Calculated properties

HSE06 predicts that the (100) surface of CrHf2Si2 (space group #127) (film thickness 16.0 Å) (remark: doubtful: it includes the strain energy of another functional's geometry) has a surface formation energy of 1.44 J m⁻².
r2SCAN predicts that the (100) surface of Ga2Zn7Sc3 (space group #12) (film thickness 12.7 Å) has a surface formation energy of 1.14 J m⁻².
PBEsol gives the (110) surface of Fe4CoAl (space group P4/mmm) (7.9 Å film) a surface formation energy of 2.52 J m⁻².
PBEsol predicts that the (110) surface of LaTa2Ru3 (space group P4/mmm) (8.9 Å film) has a surface formation energy of 2.09 J m⁻².
HSE12 gives the (11-20) surface of Pd2Co5Fe (space group #156) (film thickness 6.4 Å) (remark: doubtful: it includes the strain energy of another functional's geometry) a surface formation energy of 1.55 J m⁻².
PBEsol gives the (010) surface of Ti2Zr2C3 (space group #12) (film thickness 4.8 Å) a surface formation energy of 3.12 J m⁻².
PET-MAD-S 1.6 (machine-learned potential) gives the (100) surface of SrCuZn2Ga (space group Imm2) (8.5 Å film) a surface formation energy of 0.95 J m⁻².
r2SCAN gives the (11-20) surface of Th2N2S (space group P-3m1) (15.9 Å film) a surface formation energy of 1.31 J m⁻².
PET-OMAD-S (machine-learned potential) gives the (110) surface of RhRuZr4 (space group #123) (film thickness 4.6 Å) a surface formation energy of 1.52 J m⁻².
HSE06 gives the (110) surface of InPt2Sc (space group #123) (film thickness 7.3 Å) (remark: doubtful: it includes the strain energy of another functional's geometry) a surface formation energy of 1.00 J m⁻².
PET-OMat-S (machine-learned potential) gives the (010) surface of Ca5S4Se (space group #12) (film thickness 4.0 Å) a surface formation energy of 0.70 J m⁻².
r2SCAN+D3(BJ) predicts that the (11-20) surface of In4Ag2Au3 (space group #156) (film thickness 9.0 Å) (remark: doubtful: it includes the strain energy of another functional's geometry) has a surface formation energy of 0.95 J m⁻².